DFT results

PET-OMat-S (machine-learned potential) run on B2Fe3 in No. 127 finished: bulk modulus = 220 GPa
SevenNet-0 (machine-learned potential) run on ZnGd3O in R-3m finished: bulk modulus = 89 GPa
PET-OMat-S (machine-learned potential) run on CdZn4S2Se3 in I-4m2 finished: bulk modulus = 58 GPa
PET-OMat-S (machine-learned potential) run on AlCr4W in No. 216 finished: bulk modulus = 239 GPa
EAM (force field) run on Ag5Cu in No. 65 finished: bulk modulus = 115 GPa
rVV10 run on Sn4H6Cl10Ge4 in P-1 finished: bulk modulus = 12 GPa
DFT (r2SCAN) run on BaSiZn2 in No. 160 finished: bulk modulus = 47 GPa
BEEF-vdW run on MgSn3C4N8 in R-3m finished: bulk modulus = 63 GPa
MACE-MPA-0 (machine-learned potential) run on Ba2CrO6U in No. 225 finished: bulk modulus = 137 GPa
DFT (r2SCAN) run on MoNb11 in No. 65 finished: bulk modulus = 181 GPa
PET-OMAD-S (machine-learned potential) run on Nb4W5 in P-3m1 finished: bulk modulus = 224 GPa
MACE-MPA-0 (machine-learned potential) run on ordered Mg0.6Hg0.4Se0.4Te0.6 in No. 44 finished: bulk modulus = 35 GPa